{"formula": "B2 PdCu", "sg": "Pm-3m", "case": "-1% biaxial strain in the (111) plane", "xc": "PET-OMAD-S (machine-learned potential)", "E_strain [meV/atom]": 2.842, "avg. in-plane stress (+ = tension) [GPa]": -3.568}
{"formula": "Sn3GeO8", "sg": "P-4m2", "case": "-1% biaxial strain in the (110) plane", "xc": "GGA-PBEsol", "E_strain [meV/atom]": 1.542, "avg. in-plane stress (+ = tension) [GPa]": -1.909}